Calculated properties

formula & symmetry & system & functional & remark & result \\
\hline
scheelite HfGeO$_4$ & - & yttrium-for-hafnium substitution, 1 in 4 & r2SCAN+D3(BJ)-ATM & - & net μ$_{spin}$ per cell 1 μB; largest atomic spin magnetic moment 0.121 μB \\
Ba2Zn4In3Sn & C222 & Co substituting for Zn (site 2 of 3), 1 in 12 & r²SCAN & doubtful & net μ$_{spin}$ per cell 1.909 μB \\
4H-SnS$_2$ & - & zinc-for-tin substitution, 1 in 8 & rVV10 & doubtful: the moment doesn't fit the electron count, so bands are partly filled on this k-mesh & net μ$_{spin}$ per cell 1.562 μB; largest atomic spin magnetic moment 0.200 μB \\
hexagonal YGaO$_3$ & #185 & lead-for-gallium substitution, 1 in 6 & r²SCAN & - & net μ$_{spin}$ per cell 1 μB; largest atomic spin magnetic moment 0.210 μB \\
CuSiO$_3$ & #51 & germanium-for-copper substitution, 1 in 6 & r2SCAN+rVV10 & not the ground state & net μ$_{spin}$ per cell 5 μB; largest atomic spin magnetic moment 0.733 μB \\
alpha-BaZrP2O8 & C2/m & N substituting for O (site 3 of 3), 1 in 24 & WC & - & net μ$_{spin}$ per cell 1 μB; largest atomic spin magnetic moment 0.776 μB \\
In$_2$Al$_2$BAs$_5$ & #160 & neutral indium vacancy (site 1 of 2), 40-atom cell & AM05 & doubtful: the moment doesn't fit the electron count, so bands are partly filled on this k-mesh & net μ$_{spin}$ per cell 0.628 μB; largest atomic spin magnetic moment 0.109 μB \\
ordered CaSe$_{0.5}$Te$_{0.5}$ & #123 & arsenic-for-selenium substitution, 10% As & DFT-LDA & doubtful & net μ$_{spin}$ per cell 0.260 μB \\